{"formula": "ordered Cu2MgSi0.5Ge0.5Se2S2", "sg": "Amm2", "xc": "HSE06", "excess enthalpy over a mechanical mixture of Amm2 Cu4Mg2SiGeS8 and Amm2 Cu4Mg2SiGeSe8 [meV/atom]": 7.399}